Computed values

We ran DFT (r2SCAN) on Cr2Ga (space group I4/mmm) and found that its net magnetic moment μ is 0.00 μB/atom.

We ran DFT (r2SCAN) on Zr3Al3N (space group Fd-3m, No. 227) and found that its net magnetic moment μ is 0.00 μB/atom.

When Mo2C (space group P-31m, No. 162) is calculated with DFT (r2SCAN), the net magnetic moment μ is 0.00 μB/atom.

We ran r²SCAN+rVV10 on MgGeN2 (space group I-42d, No. 122) and found that its net magnetic moment μ is 0.00 μB/atom.

When Sc5Bi2 (space group Cmcm, No. 63) is calculated with r²SCAN+rVV10 (remark: the magnetic order is undecided), the net magnetic moment μ is 0.09 μB/atom.

We ran DFT (r2SCAN) on Nd2CoOs3 (space group R-3m, No. 166) (remark: 4f moments left out) and found that its net magnetic moment μ is 0.20 μB/atom.

When LaAgIn2 (space group I4/mmm, No. 139) is calculated with DFT (r2SCAN), the net magnetic moment μ is 0.00 μB/atom.

When Pd3PtAl3Si (space group R3) is calculated with DFT (r2SCAN), the net magnetic moment μ is 0.00 μB/atom.

When Mg7Au2In (space group I4/mmm) is calculated with r²SCAN+rVV10, the net magnetic moment μ is 0.00 μB/atom.

When MgGeP2 (space group I-42d, No. 122) is calculated with r²SCAN+rVV10, the net magnetic moment μ is 0.00 μB/atom.

When Ag3(SO4)F (space group P-43m, No. 215) is calculated with rev-vdW-DF2, the net magnetic moment μ is 0.00 μB/atom.

When Pd7BiAs2 (space group I4/mmm, No. 139) is calculated with DFT (r2SCAN), the net magnetic moment μ is 0.00 μB/atom.

When NiPt5 (space group Cmmm, No. 65) is calculated with DFT (r2SCAN), the net magnetic moment μ is 0.36 μB/atom.

When TaRh2 (space group Pnma, No. 62) is calculated with DFT (r2SCAN), the net magnetic moment μ is 0.00 μB/atom.

When Mn3FeGe2 (space group Amm2) is calculated with r²SCAN+rVV10, the net magnetic moment μ is 0.00 μB/atom.

We ran DFT (r2SCAN) on BaPt3Si (space group P4mm) and found that its net magnetic moment μ is 0.00 μB/atom.